With r²SCAN, we obtain for AlV8Ge2 (C2/m, No. 12) a min. internuclear distance of 2.454 Å.

Calculations on Y5TiN6 (C2/m) with r²SCAN yield a min. internuclear distance of 2.252 Å.

With HSE, we obtain for WTi2CaO8 (C2/m, No. 12) a min. internuclear distance of 1.767 Å.

With r²SCAN, we obtain for Al2In3P5 (C2, No. 5) a min. internuclear distance of 2.364 Å.

With HSE, we obtain for La2NiTiO6 (P21/c) a min. internuclear distance of 1.946 Å.

With r²SCAN, we obtain for ScZrCoSi2 (C2/m) a min. internuclear distance of 2.248 Å.

With HSE, we obtain for Zn2CdRb2O4 (C2/m, No. 12) a min. internuclear distance of 1.944 Å.

Calculations on the GaPt3(101) surface (I4/mcm, No. 140) (4.5 Å thick layer) with r²SCAN (remark: doubtful: the cells may differ in a second way, such as a distortion that only some of them made, so their differences needn't come from the stated change) yield a min. internuclear distance of 2.527 Å.

Calculations on GaFrS2 (C2/c, No. 15) with HSE yield a min. internuclear distance of 2.286 Å.

With GGA-PBEsol, we obtain for KO3I (P21/m, No. 11) a min. internuclear distance of 1.822 Å.

Calculations on β-Co2P2O7 with HSE yield a min. internuclear distance of 1.520 Å.

With r²SCAN, we obtain for PdPtAs4 (P21/c) a min. internuclear distance of 2.416 Å.